HfAl (space group Cmcm), 0.2 at.% excess Al
functional: RPBE + dilute-defect thermodynamics
remark: the same calculation in r2SCAN missed its lab check on diffusion in compounds
effective activation energy of Al vacancy diffusion along the c axis at 300 °C (formation + migration): 3.49 eV
effective activation energy of Hf vacancy diffusion along the c axis at 300 °C (formation + migration): 3.73 eV
apparent c-axis diffusion activation energy at 300 °C, Hf antisite–vacancy complex mechanism, formation plus migration: 5.61 eV
c-axis effective activation energy for diffusion mediated by Al interstitials at 300 °C, E_f + E_m: 3.80 eV
c-axis effective activation energy for diffusion mediated by Hf interstitials at 300 °C, E_f + E_m: 5.69 eV

Al₃Lu (space group Pm-3m), 0.2 at.% Lu-rich
functional: r2SCAN + dilute-defect thermodynamics
remark: this method missed its lab check on diffusion in compounds
apparent activation energy for diffusion by the Al vacancy mechanism at 300 °C, including vacancy formation and migration: 1.68 eV
apparent diffusion activation energy at 300 °C, Lu antisite–vacancy complex mechanism, formation plus migration: 1.70 eV
apparent activation energy for interstitial-mediated diffusion at 300 °C, Al interstitial, formation plus migration: 2.71 eV